{"formula": "NbMoSiC3", "sg": "P3m1", "case": "P3m1 order with 21% unlike pairs", "xc": "hybrid DFT (HSE06)", "calculated band gap [eV]": 0.00}